[HSEsol] (110) IrRu2Hf3 surface (P4/mmm, #123), 9.2 Å thin film (remark: doubtful: it includes the strain energy of another functional's geometry): surface energy = 2.24 J/m²
[DFT-PBEsol] (010) GaInN2 surface (Pmc21, #26), 11.6 Å thin film: surface energy = 1.50 J/m²
[SevenNet-l3i5+D3(BJ) (machine-learned potential)] (110) HoOH surface (F-43m, #216), 3.7 Å thin film: surface energy = 0.99 J/m²
[MACE-MPA-0 (machine-learned potential)] (010) CaBaO2 surface (Pnma, #62), 9.2 Å thin film: surface energy = 0.86 J/m²